First-principles data

Calculations on Sn2Se3 (No. 62) with PBEsol yield an E_form of -0.39 eV atom⁻¹.
With PBEsol, we obtain for BeCd4S5 (No. 82) an E_form of -0.70 eV atom⁻¹.
Calculations on Cs2FeH4 (I4/mmm) with MACE-MPA-0 (machine-learned potential) yield an E_form of -0.03 eV atom⁻¹.
With BLYP, we obtain for La4PdPSeS (No. 10) an E_form of -1.70 eV atom⁻¹.
Calculations on Ti4CO (No. 109) with HSE06 (remark: doubtful: it includes the strain energy of another functional's geometry) yield an E_form of -1.37 eV atom⁻¹.
With PET-MAD-S 1.6 (machine-learned potential), we obtain for In2ZnN (No. 63) an E_form of 0.21 eV atom⁻¹.
With PBEsol, we obtain for Os2SiGe (P21) an E_form of -0.16 eV atom⁻¹.
Calculations on Be2Zn3SSe4 (No. 119) with SevenNet-l3i5 (machine-learned potential) yield an E_form of -0.76 eV atom⁻¹.
With rVV10, we obtain for HgPtCl6 (No. 12) an E_form of -0.65 eV atom⁻¹.
Calculations on Nb5Ru (P4/mmm) with vdW-DF2 (remark: doubtful: it includes the strain energy of another functional's geometry) yield an E_form of -0.10 eV atom⁻¹.
With rev-vdW-DF2, we obtain for Ta2ZnBrCl5 (Cm) an E_form of -1.06 eV atom⁻¹.
With SevenNet-l3i5 (machine-learned potential), we obtain for CuAl11 (C2/m) an E_form of -0.01 eV atom⁻¹.